HSE06 hybrid DFT gives NaLiH2S2 (C2) an electron effective mass m* of 0.45 m₀.
SCAN+rVV10 gives Na2ZnGeTe4 (I-4) an electron effective mass m* of 1.10 m₀.
r2SCAN meta-GGA gives In2AlGaS4 (C2) (remark: doubtful: this method may have relaxed the cell to another structure than the given one) an electron effective mass m* of 0.48 m₀.
LAK gives B2NP (P-4m2) (+1.6% biaxial strain in the (001) plane) an electron effective mass m* of 0.36 m₀.